When a C atom (in C6H15NSi; bonded to H, N and 2 C; one of 2 alike) of reacted SiH3(NiPr2) (split into C6H15NSi (on Co) and 2 × H (on Co)) on uncovered (0001) face of cobalt (coverage 1.19 × 10¹⁴ cm⁻²) is calculated with r2SCAN ΔSCF on r2SCAN+rVV10 geometries (remark: not checked against measurements; other products may be lower; the hole is probably overscreened in this small cell), the core-level C 1s binding-energy shift (relative to C bonded to H, N and 2 C in gaseous SiH3(NiPr2), after adding the adsorbate-free surface's work function) is -0.36 eV.
We ran PBEsol ΔSCF on r2SCAN+rVV10 geometries on a C atom (in C6H8Ir; bonded to 2 H and 2 C; one of 2 alike) of the adsorbed product of the step O-H* + Ir(MeCp)(chd) → O-Ir(chd)* + MeCpH (chd = 1,3-cyclohexadiene) on SiO2(101) (α-cristobalite, single SiOH: 4.9 nm⁻²) (coverage 0.61 × 10¹⁴ cm⁻²) (remark: not checked against measurements; the product may have lower forms) and found that its core-level C 1s binding-energy shift (relative to C bonded to 2 H and 2 C in gaseous Ir(MeCp)(chd)) is 0.43 eV.